DFT results

With PET-OMAD-S (machine-learned potential), we obtain for Na2YGaS4 (I-4) (remark: doubtful: it relaxed to a cell whose proportions differ from the given one's by over 8%) a lowest optical phonon at the zone centre (negative if imaginary) of 80.55 cm⁻¹.

With DFT-HSE06, we obtain for In4AlSb3P2 (Cm) (+1% biaxial strain in the (001) plane, other dimensions held) a calculated smallest direct gap of 0.638 eV.

With r²SCANh, we obtain for Hg5Zn2Se7 (I-4m2) a calculated smallest direct gap of 0.317 eV.

Calculations on InGa3P3Sb (P3m1) with DFT-HSE06 yield a transverse speed of sound in a polycrystal of 2.998 km/s and an elastic Debye temperature of 344.8 K.